DFT results

V_O near the SiO₂/Si(001) interface, model 3 (5.6 Å into the a-SiO₂ from interface 1) was studied in TASK (remark: one site in one model; shallow levels aren't counted), where its thermodynamically stable charge state across the entire band gap of Si equals 0.00 e.
Within DFT-r2SCAN, a regular Si atom (as a self-trapping site) near the interface of La-doped HfO2/SiO2 on Si(001) (0.3 Å into amorphous HfO₂ from interface 3 (the second SiO₂/HfO₂ interface), site bonded to 5 O) (remark: one site in one model; shallow levels aren't counted; a lower state of another sort isn't counted) is found to have a thermodynamically stable charge state across the entire band gap of Si of 0.00 e.